Computed values

LAK on r²SCAN geometries gives a Ga atom (neighbours O at 1.84, 1.85, 1.89 and 2.02 Å; nearest metal Zn at 2.78 Å; 2.25 Å from the defect) at an O vacancy with one H 4.1 Å away (charge 0; as H on metal; the missing O was bonded to 1 In and 2 Ga; the metals nearest to the vacant site are In at 1.7 Å, Ga at 2.3 Å, Zn at 2.3 Å, Zn at 3.8 Å and Ga at 3.8 Å) in low-density a-InGaZnO4 (ρ = 4.75 g/cm³) (remark: a learned potential made the glass; this form is never the stable one in HSE06) a s-channel spin population in the atom's projector augmented-wave sphere of 0.001 electrons, a l = 1 projected spin population in the atom's PAW augmentation sphere of 0.010 electrons and an atomic d spin population ρ_d within the PAW radius of 0.011 electrons.